First-principles data

Compound; Space group; Case; Functional; E_vac − EF [eV]
PtPdSe4; P21/c; (010) surface, 5.8 Å film; DFT (PBEsol); 4.99